Simulation summary

Formula & Symmetry & Functional & Compression modulus [GPa] & measured \\
\hline
ZrNbCN & P2$_{1}$/m, no. 11 & PET-OMat-S (machine-learned potential) & 247 & - \\
InTiPt6 & P4/mmm & SevenNet-0 (machine-learned potential) & 208 & - \\
Ta$_{4}$Mo$_{3}$ & P6/mmm, no. 191 & HSE & 232 & - \\
BiScS$_{3}$ & P2$_{1}$/m, no. 11 & MACE-MPA-0 (machine-learned potential) & 34 & - \\
rock-salt CsBr & Fm$\bar{3}$m, no. 225 & GGA-PBEsol & 13 & CsBr (B2 (CsCl-type), Pm-3m): bulk modulus 15.7 GPa \\
WCuAl$_{4}$ & I4/mmm, no. 139 & PET-MAD-S 1.6 (machine-learned potential) & 103 & - \\
IrIn$_{2}$ & Fm$\bar{3}$m, no. 225 & optB88-vdW & 105 & - \\
Cu$_{2}$CdGeSe$_{3}$S & P1, no. 1 & PET-OMat-S (machine-learned potential) & 58 & - \\